First-principles data

According to DFT-r2SCAN, LaCoGe₂ in Cmcm has a density of 7.42 g/cm³ and a states at Fermi level of 0.51 per eV per atom. At the DFT-PBE level, Sc4GaTe2 in I4/mcm shows a density of 5.04 g/cm³, a cohesive energy of 4.22 eV/atom and a states at Fermi level of 1.16 per eV per atom. According to DFT-PBE, MgAl2S4 in I-42m has a density of 2.19 g/cm³, an energy above competing phases of 26 meV/atom and a cohesive energy of 4.12 eV/atom. According to DFT-r2SCAN, D023 MgAg₃ has a density of 8.29 g/cm³, an energy above competing phases of -11 meV/atom, a cohesive energy of 2.71 eV/atom and a states at Fermi level of 0.24 per eV per atom. At the DFT-r2SCAN level, Cu₂O₃ (copper(III) oxide) in R3̄c shows a density of 6.21 g/cm³ and a cohesive energy of 3.82 eV/atom. At the DFT-r2SCAN level, Sr₂CdSn in Fm3̄m shows a density of 5.13 g/cm³, an energy above competing phases of 18 meV/atom, a cohesive energy of 2.59 eV/atom and a states at Fermi level of 0.09 per eV per atom. At the DFT-r2SCAN level, Np₂Pd₂In in P4/mbm shows a density of 11.53 g/cm³, an energy above competing phases of -109 meV/atom, a cohesive energy of 4.55 eV/atom and a states at Fermi level of 0.54 per eV per atom. At the DFT-r2SCAN level, RuBe₄Si in F4̄3m shows a density of 5.11 g/cm³, an energy above competing phases of -78 meV/atom and a cohesive energy of 4.75 eV/atom. At the DFT-r2SCAN level, Zr₂RuCd in Fm3̄m shows a density of 8.49 g/cm³, an energy above competing phases of 190 meV/atom, a cohesive energy of 4.92 eV/atom and a states at Fermi level of 0.72 per eV per atom. At the DFT-r2SCAN level, NdZn₅ in P6/mmm shows a density of 7.57 g/cm³, an energy above competing phases of -5 meV/atom and a states at Fermi level of 0.33 per eV per atom. At the DFT-PBEsol level, Pd₅Cu₁₀Sn₃ in I4mm shows a density of 9.98 g/cm³ and a states at Fermi level of 0.35 per eV per atom. In the lab, MnZnSb (P4/nmm) shows a density of 7.11 g/cm³ (ZrSiSe type, refined occupancies Mn 0.889, Zn 0.942, X-ray diffraction). According to DFT-r2SCAN, Cu2Sb-type MnZnSb has a density of 7.05 g/cm³, an energy above competing phases of 42 meV/atom and a states at Fermi level of 0.40 per eV per atom.